DFT results

Calculations on the reaction Al(PEt3)* + PEt3(g) → Al(PEt3)2* at the added Al atom (originally bonded to 5 F) on α-AlF3(01-12) + 1 AlF3 (1.92 nm² surface cell) with rev-vdW-DF2//r2SCAN+rVV10 (remark: not checked against measurements; a state may be metastable) yield a reaction energy for uptake of the ligand of -1.53 eV.
With r2SCAN+rVV10, we obtain for the reaction Hf* + F* + C2H6(g) → Hf(C2H5)* + HF(g) at a top Hf atom (originally bonded to 6 F; already out on the surface, 6.3 Å from its lattice site) on surface-fluorinated monoclinic HfO2(-111) (F coverage: 18.3 atoms/nm²) (restructured surface, 1.31 nm² supercell) (remark: not checked against measurements; the surface has many rebuilt forms, and lower ones may exist; the surface is metastable, as it has a lower form) a reaction energy for uptake of the ligand of 2.41 eV.